| Compound | Space group | Case | Method | Remark | Result |
|---|---|---|---|---|---|
| tetragonal Sr<sub>2</sub>IrN<sub>2</sub> | I4/mmm | neutral iridium vacancy (VIr), 25-atom supercell, referenced to the pure elements | r2SCAN meta-GGA | - | formation energy 1.86 eV |
| In5GaSe6 | P3m1 | Si substituting for In (site 2 of 5), 1 in 20 | r²SCAN+D3(BJ) | - | theoretical gap between filled and empty levels 0.000 eV |
| monoclinic Ba<sub>2</sub>TiO<sub>4</sub> | - | bismuth substitutional on barium (BiBa) (8-fold site), 1-in-8 replacement | GGA-PBEsol | - | theoretical widest gap near the Fermi level 2.160 eV; theoretical gap between filled and empty levels 0.611 eV |
| tetragonal LaAgOSe | P4/nmm | neutral interstitial hydrogen atom (H<sub>i</sub>), 32-atom supercell, referenced to the pure elements | DFT-LDA | doubtful: it includes the strain energy of another functional's geometry | formation energy 1.59 eV |
| tetragonal CoNi<sub>5</sub>S<sub>8</sub> | I-4m2 | neutral native sulfur interstitial (S<sub>i</sub>), 28-atom host supercell | r2SCAN meta-GGA | - | largest shift of a host atom 0.180 Å |
| monoclinic ordered PdSe<sub>0.5</sub>S<sub>1.5</sub> | P2<sub>1</sub> | tellurium substitutional on selenium (TeSe), 1-in-4 replacement | MS0 | doubtful: it includes the strain energy of another functional's geometry | substitution energy 0.11 eV |
| ZrPd2Cu | - | (100) film, about 8 Å thick ({110} on the underlying tetragonal axes), with Ni for the outermost Cu | GGA-PBEsol | - | theoretical band gap 0.00 eV |
| rhombohedral Cu<sub>2</sub>MoCl<sub>6</sub> | R3 | free-standing 2D crystal, number of layers: 2 | MS0 | - | work function 5.96 eV |